DFT results

Calculations on cubic perovskite KZnF3 with HSE06@PBE yield a calculated band gap of 6.32 eV.